{"compound": "bismuth copper oxide (BiCu4O4)", "space_group": "P-1, No. 2", "method": "r2SCAN+rVV10", "magnetization M [μB per atom]": 0.1}
{"compound": "LaBi3O6", "space_group": "P6/m", "method": "r2SCAN+rVV10", "magnetization M [μB per atom]": 0.0}
{"compound": "palladium gallium oxide (PdGa4O8)", "space_group": "C2/m, No. 12", "method": "r²SCAN", "magnetization M [μB per atom]": 0.0}
{"compound": "BSe", "space_group": "R-3m", "method": "r2SCAN+rVV10", "magnetization M [μB per atom]": 0.0}
{"compound": "CuBS2", "space_group": "R-3m, No. 166", "method": "r²SCAN", "magnetization M [μB per atom]": 0.0}
{"compound": "MgZnGeO3", "space_group": "P-1", "method": "r²SCAN", "magnetization M [μB per atom]": 0.0}
{"compound": "Zn6TcO8", "space_group": "Fm-3m", "method": "r²SCAN", "magnetization M [μB per atom]": 0.0}
{"compound": "Y2ScZrO5N", "space_group": "P1, No. 1", "method": "r²SCAN", "magnetization M [μB per atom]": 0.0}
{"compound": "barium magnesium oxide (Ba3MgO4)", "space_group": "P4/nmm, No. 129", "method": "r²SCAN", "magnetization M [μB per atom]": 0.0}
{"compound": "barium iron oxide (Ba2Fe3O7)", "space_group": "P-42_1m, No. 113", "method": "r²SCAN", "magnetization M [μB per atom]": 0.3}
{"compound": "TaNbC2", "space_group": "P63/mmc", "method": "r²SCAN", "magnetization M [μB per atom]": 0.0}
{"compound": "RbSbO3", "space_group": "Pn-3, No. 201", "method": "r²SCAN", "magnetization M [μB per atom]": 0.0}
{"compound": "Ni2SiTe4", "space_group": "R-3m, No. 166", "method": "r2SCAN+rVV10", "magnetization M [μB per atom]": 0.0}
{"compound": "lanthanum yttrium iron silicide (LaYFe2Si2)", "space_group": "P4/nmm, No. 129", "method": "r²SCAN", "magnetization M [μB per atom]": 0.0}
{"compound": "NiSc2SbO6", "space_group": "P1, No. 1", "method": "r2SCAN+U+rVV10", "magnetization M [μB per atom]": 0.0}
{"compound": "aluminum titanium nitride (AlTiN)", "space_group": "P-3m1, No. 164", "method": "r²SCAN", "remark": "the magnetic order is undecided", "magnetization M [μB per atom]": 0.1}